Computed values

## SrAuBi intermetallic (F-43m), (110) surface plane, 7.5 Å thick film
DFT-PBEsol results
mean distance to the nearest neighbour: 2.945 Å
distance between the film's outermost nuclei: 5.816 Å
shortest distance between two atoms: 2.771 Å

## iridium aluminum boride (Ir6Al2B), (111) thin film, ca. 9 Å thick, in the ordered crystal's own setting, outermost Al sites occupied by Ga
DFT-HSE06 results
computed band gap: 0.00 eV

## lithium iridium oxide (Li3IrO4) (P-1), magnesium replacing lithium (Mg(Li)) (site 1 of 2), 1 of 18 replaced
DFT-PBEsol results
remark: doubtful
net spin moment of the cell: 0.134 μB
largest spin moment on one atom: 0.742 μB

## MAX-phase Mo2GaC
DFT (LDA) results
density of states within about 0.4 eV of the Fermi level: 0.595 states/eV per atom

## La3PSe2 (Immm), neutral P-on-Se antisite, 30-atom cell, from the pure elements
MACE-MPA-0 (machine-learned potential) results
formation energy: 0.72 eV

## titanium tin sulfide (TiSnS4) (P2221), aluminum replacing tin (Al(Sn)), 1 of 4 replaced
DFT-r2SCAN results
lattice constant a: 5.645 Å
lattice constant b: 10.10 Å
lattice constant c: 5.587 Å
mean distance from the doped site to its 4 nearest neighbours: 2.244 Å
change in volume per atom: -1.588 %

## La2Ir4AsP3 (P-4m2), Sn substituting for As, 1 in 4
MS0 results
remark: doubtful: it includes the strain energy of another functional's geometry
substitution energy: 1.53 eV

## Hf6ZrNbN8 (Cm), neutral N vacancy (site 7 of 8), 48-atom cell, from the pure elements
PET-OMat-S (machine-learned potential) results
formation energy: 3.40 eV

## In3GaTe3Se, sheet
DFT-r2SCAN results
energy of mixing from In3GaSe4 and In3GaTe4 as such sheets: 24.52 meV/atom

## barium strontium germanide (BaSrGe3) (Cmcm), (001) surface plane, 6.3 Å thick film
DFT-PBEsol results
density of states within about 0.2 eV of the Fermi level: 0.602 states/eV per atom

## Ba4AgGe (C2/c)
DFT-PBEsol results
density of states within about 0.4 eV of the Fermi level: 1.009 states/eV per atom

## iron zirconium arsenide (FeZrAs2) (P4/nmm)
DFT-PBEsol results
density of states within about 0.4 eV of the Fermi level: 0.629 states/eV per atom

## ScZn2Ga2 intermetallic (I4/mmm)
DFT (LDA) results
density of states within about 0.2 eV of the Fermi level: 0.234 states/eV per atom

## Mg2Cd3Se2Te3 (Cm), (010) surface plane, 6.7 Å thick film
DFT-HSE06 results
mean distance to the nearest neighbour: 2.636 Å
distance between the film's outermost nuclei: 5.009 Å
shortest distance between two atoms: 2.512 Å

## ilmenite NiTiO3 (R-3), Zr substituting for Ni, 1 in 8
DFT-HSE06 results
remark: not the ground state
computed widest gap near the Fermi level: 2.855 eV
computed gap between filled and empty levels: 0.368 eV
net spin moment of the cell: 12 μB
largest spin moment on one atom: 1.732 μB

## RhAu7 intermetallic (Fm-3m)
DFT-r2SCAN results
density of states within about 0.4 eV of the Fermi level: 0.569 states/eV per atom

## rubidium gold chloride (Rb2AuCl) (R-3m), selenium replacing chlorine (Se(Cl)), 1 of 7 replaced
PBEsol+SOC results
remark: doubtful: the moment doesn't fit the electron count, so bands are partly filled on this k-mesh
net spin moment of the cell: 0.762 μB
largest spin moment on one atom: 0.355 μB
largest orbital moment on one atom, in size: 0.054 μB

## Ba4SnPbBi5 intermetallic (Pm)
DFT (LDA) results
computed band gap: 0.00 eV

## copper bismuth oxide (Cu6BiO8) (Fm-3m), neutral bismuth self-interstitial (Bi(i)), 30-atom supercell, referenced to the pure elements
DFT-r2SCAN results
formation energy: 1.25 eV

## YPd2Au8 intermetallic (C2/m)
r2SCAN+rVV10+SOC results
density of states within about 0.4 eV of the Fermi level: 0.379 states/eV per atom

## Y2Ni3Cu (P63/mmc), (10-10) surface, 8.8 Å film
N12 results
remark: doubtful: it includes the strain energy of another functional's geometry
surface energy: 1.48 J/m2

## NbSe2 (P63/mmc)
HSE12 results
density of states within about 0.4 eV of the Fermi level: 0.485 states/eV per atom

## MgCd2Sc3Ta3 intermetallic (Fmm2)
PET-OMat-S (machine-learned potential) results
volume: 20.5 Å³/atom

## manganese titanium selenide (Mn2TiSe4) (Cm), (010) surface plane, 5.2 Å thick film
HISS results
ionization energy: 6.24 eV